DFT results

Compound  System  Functional  Remark  Segregation energy relative to the film center (negative if favorable) [eV per La]
unsupported 6-cation-layer ZrO2 (001) slab cleaved from the antipolar Pbca phase  indexed using lattice constants 10.1 × 5.3 × 5.1 Å, uncoated, 1 V_O and 2 Zr-site La per lateral cell of 53 Å², dopants confined to the outermost cation plane  r2SCAN on r2SCAN+rVV10 geometries  the same calculation in r2SCAN+rVV10 missed its lab check; the doped film is only metastable with the dopants in the middle  -1.184
isolated slab of 6 cation layers cleaved from bulk rutile TiO2 (P42/mnm) along the (110) plane  1 La_Ti and 1 H_i in a bare 2×1 cell of 38 Å², dopants in the first subsurface cation layer  PBEsol on r2SCAN+rVV10 geometries  the same calculation in r2SCAN+rVV10 missed its lab check  -0.564